At the r2SCAN level, iridium oxide (space group P4₂/mnm) shows a near-Fermi-level density of states (DOS, window half-width ≈ 0.4 eV) of 0.465 states/eV per atom, a direction-averaged Drude plasma frequency of 3.909 eV, a bare in-plane plasma frequency ω_p,ab of 4.232 eV, an intraband plasma frequency ω_p (E ∥ c) of 3.164 eV, a ρ × λ (directional average) of 12.01 10⁻¹⁶ Ω m² and a (ρλ)_ab of 10.67 10⁻¹⁶ Ω m².
At the PBEsol level, MnPtO4 (space group I41md) shows a near-Fermi-level density of states (DOS, window half-width ≈ 0.4 eV) of 0.361 states/eV per atom and a largest single-site spin moment (m_max) of 2.248 μ_B.
According to r²SCAN+D3(BJ), Cs₂NbF₄ (space group I4/mmm) (cell parameters taken from Cs₂VF₄) has a near-Fermi-level density of states (DOS, window half-width ≈ 0.4 eV) of 0.680 states/eV per atom.
At the HSE06 level, CV₂ (space group P-3m1) shows a near-Fermi-level density of states (DOS, window half-width ≈ 0.4 eV) of 0.344 states/eV per atom.